Calculated properties

HfTiBiP (space group P-3m1, No. 164) by r²SCAN → reflectance at a wavelength of 450 nm 47 %, reflectance at a wavelength of 550 nm 46 %, reflectance at a wavelength of 633 nm 49 %, reflectance at a wavelength of 650 nm 50 %
Ta2Ni3S8 (space group Pbam, No. 55) by r2SCAN shifted to the HSE06 gap → refractive index n_a at 589 nm 3.40, n_b(589 nm) 3.12, index of refraction for c-polarized light (589 nm) 3.87
NbRe (space group Pm-3m) by r²SCAN → Nb-4d N(E_F) per eV per Nb atom 0.15, Re-5d N(E_F) per eV per Re atom 0.18
S2BrCl (space group P1) by r2SCAN+rVV10 → energy offset between the first and second valence bands 0.05 eV
Ga2Si2O7 (space group C2/m) by r²SCAN → ΔE_hull 60 meV atom⁻¹, cohesive energy 5.71 eV per atom, calculated density 4.47 g/cm3
CaCeO2Te (space group I4mm, No. 107) by r²SCAN → average QTAIM charge of Ca 1.55 e, average QTAIM charge of Ce 2.16 e, average QTAIM charge of O -1.28 e, average QTAIM charge of Te -1.15 e
Ba3Mn2PtO9 (space group R-3m) by r2SCAN+U → largest spin magnetic moment in an atom-centered sphere 2.60 μB
Sc5Mg2Pd2Ga (space group P4/mbm, No. 127) by r²SCAN → volume-normalised absorption cross-section of a small spherical particle in water over 400–700 nm 22 μm²/μm³, volume-normalised absorption cross-section of a small spherical particle in water over 700–1350 nm 6.6 μm²/μm³
AgSn2SbSe4 (space group P2/m, No. 10) by r2SCAN+rVV10 → Ag-4d N(E_F) per eV per Ag atom 0.053, Sn-5s N(E_F) per eV per Sn atom 0.075, Sn-5p N(E_F) per eV per Sn atom 0.071, Sb-5s N(E_F) per eV per Sb atom 0.006, Sb-5p N(E_F) per eV per Sb atom 0.16, Se-4p N(E_F) per eV per Se atom 0.11
CuGaSn (space group F-43m, No. 216) by r²SCAN → shear modulus 25.2 GPa, Young's modulus (Y) 68.5 GPa, Poisson ratio (ν) 0.36, calculated density 7.39 g/cm3, bulk modulus under hydrostatic loading 80.7 GPa, universal anisotropic index 0.00
Ca2RhPdN (space group P4/mmm, No. 123) by r²SCAN → resistivity–mean free path product along the worst axis 33.2 ×10⁻¹⁶ Ω m²
TiFePtAl (space group F-43m, No. 216) by r²SCAN → average QTAIM atomic volume of Ti 9.2 Å³, average QTAIM atomic volume of Fe 14.8 Å³, average QTAIM atomic volume of Pt 25.3 Å³, average QTAIM atomic volume of Al 6.3 Å³